formula  symmetry  system  functional  remark  result
VCo2Sn  Fm-3m, No. 225  -  DFT-LDA  -  D(E) averaged from about 0.2 eV below to about 0.2 eV above EF 1.541 states/eV per atom; mean Fermi velocity ⟨vF⟩ 1.450 10⁵ m/s; spin polarization around the Fermi energy -0.16 %; maximum site-projected spin moment 0.766 Bohr magnetons
CoPtGeSi3  R3m  -  DFT-LDA  -  D(E) averaged from about 0.2 eV below to about 0.2 eV above EF 0.227 states/eV per atom
PdCu2Al3  P4/mmm, No. 123  biaxially strained by -0.8% in the (001) plane  revTPSS  -  D(E) averaged from about 0.2 eV below to about 0.2 eV above EF 0.227 states/eV per atom
MoNi5Al4  P4/mmm, No. 123  +1.5% (001) biaxial strain, out-of-plane dimension fixed  HSE06 hybrid DFT  -  D(E) averaged from about 0.2 eV below to about 0.2 eV above EF 0.376 states/eV per atom
W3Pb  Pm-3n, No. 223  -  LDA (VWN)  -  D(E) averaged from about 0.2 eV below to about 0.2 eV above EF 0.598 states/eV per atom
Ca2LaInSi  I4mm, No. 107  -  v2-sregTM  -  D(E) averaged from about 0.2 eV below to about 0.2 eV above EF 1.002 states/eV per atom
V2Cr2C3  C2/m, No. 12  -  mBEEF  -  D(E) averaged from about 0.2 eV below to about 0.2 eV above EF 0.640 states/eV per atom
MnTaSe3  P2_1/m, No. 11  under 1 GPa pressure  HSE06 hybrid DFT  -  D(E) averaged from about 0.2 eV below to about 0.2 eV above EF 0.461 states/eV per atom; maximum site-projected spin moment 4.106 Bohr magnetons
Ba2Cu2AsSbF2  P4mm, No. 99  biaxially strained by +2.4% in the (001) plane  HSE06 hybrid DFT  -  D(E) averaged from about 0.2 eV below to about 0.2 eV above EF 0.259 states/eV per atom
Ru3CoNiAl5  P4mm  at 8 GPa  TM  -  D(E) averaged from about 0.2 eV below to about 0.2 eV above EF 0.524 states/eV per atom
BaCu2BiSb  Pmmn, No. 59  -  N12  doubtful  D(E) averaged from about 0.2 eV below to about 0.2 eV above EF 0.361 states/eV per atom
Mo2Ir3Co3  P-6m2, No. 187  -  r2SCAN meta-GGA  -  D(E) averaged from about 0.2 eV below to about 0.2 eV above EF 0.466 states/eV per atom; spin polarization around the Fermi energy 2.16 %; maximum site-projected spin moment 1.484 Bohr magnetons
CuIn3  Pm-3m, No. 221  -  SCAN  -  D(E) averaged from about 0.2 eV below to about 0.2 eV above EF 0.442 states/eV per atom; mean Fermi velocity ⟨vF⟩ 12.59 10⁵ m/s
Sr3Mg3In2Ga  P-62m, No. 189  -  r2SCAN meta-GGA  doubtful  D(E) averaged from about 0.2 eV below to about 0.2 eV above EF 0.586 states/eV per atom
Co3Ni4  I4/mmm, No. 139  -  r²SCAN-L  -  D(E) averaged from about 0.2 eV below to about 0.2 eV above EF 1.026 states/eV per atom; spin polarization around the Fermi energy -72.64 %; maximum site-projected spin moment 1.740 Bohr magnetons
CuIr7  Fm-3m, No. 225  -3% (001) biaxial strain, out-of-plane dimension fixed  GGA-PBEsol  doubtful: the average over energy may be far from the value at the Fermi level itself, and can even change the other way  D(E) averaged from about 0.2 eV below to about 0.2 eV above EF 1.196 states/eV per atom